Computed values

With r2SCAN+rVV10, we obtain for the band of the Si-H stretch of SiH bonded to two Cl and Si (one mode per cell) at the reacting site after the step SiH2Cl2(g) → SiHCl2* + H* (at two neighbouring top atoms (bare Si and bare Si)) on otherwise H-passivated (111) surface of Si (cell area 1.2 nm²) (remark: not checked against measurements; this method's intensities are noisy on Si and Ge, and weak ones by twofold or more; the product may have lower forms) an infrared intensity (per cell, field normal to the surface) of 3.2 km/mol. Calculations on the band of the symmetric C-H stretch of CH2 bonded to two C (mixed with the symmetric C-H stretch of CH3 bonded to O; one mode per cell) at the reacting site after the step O-H* + Si(nPr)(OMe)3 → O-Si(nPr)(OMe)2* + MeOH on SiO2 (amorphous, surface OH: 4.1 nm⁻²) (cell area 1.5 nm²) with rev-vdW-DF2 (remark: not checked against measurements; one small patch, and a learned potential made the glass; the product may have lower forms) yield an infrared intensity (per cell, field normal to the surface) of 7.0 km/mol.